DFT results

Task: estimate the HLE17 result for tetragonal F$_4$In$_2$Pb [I4/mmm, #139].
Answer: onset of strong absorption (10 per μm) 3.042 eV, reflectance at 589 nm 15.02 %, refractive index at 589 nm 2.266, extinction coefficient at 589 nm 0.000, refractive index at 193 nm 1.423 and extinction coefficient at 193 nm 0.666

Task: estimate the EV93 result for BaCaAl₄O₈ [Pm].
Answer: onset of strong absorption (10 per μm) 5.785 eV, reflectance at 589 nm 8.808 %, refractive index at 589 nm 1.844, extinction coefficient at 589 nm 0.000, refractive index at 193 nm 2.230 and extinction coefficient at 193 nm 0.266

Q: What does GW (G₀W₀@r2SCAN) give for monoclinic I$_3$NaZn [C2/m, #12]?
A: The onset of strong absorption (10 per μm) is 4.925 eV, the reflectance at 589 nm is 10.80 %, the refractive index at 589 nm is 1.979, the extinction coefficient at 589 nm is 0.000, the refractive index at 193 nm is 2.457 and the extinction coefficient at 193 nm is 0.682.

Task: estimate the DFT-HSE06 result for monoclinic Ba$_2$BiO$_6$Ta (ε_[001] = -0.75%, uniaxial).
Answer: onset of strong absorption (10 per μm) 4.302 eV, reflectance at 589 nm 13.79 %, refractive index at 589 nm 2.181, extinction coefficient at 589 nm 0.000, refractive index at 193 nm 2.677 and extinction coefficient at 193 nm 1.094